Calculated properties

When cadmium at the niobium position (Cd_Nb) in Heusler NbCo2Al (1 of 8 replaced) is calculated with GGA-PBEsol, the density of states within about 0.4 eV of the Fermi energy is 0.572 states/eV per atom, the spin polarization near EF is 15.79 %, the cell spin magnetic moment is 12.82 μ_B and the largest on-site spin moment is 0.890 μ_B.